Sc_Al in rhombohedral LAO [No. 167] was studied in r2SCAN (remark: this charge state isn't settled), where its shortest Sc–O bond length, q = +1 equals 2.01 Å and its off-centre displacement of the Sc atom at charge +1 equals 0.01 Å.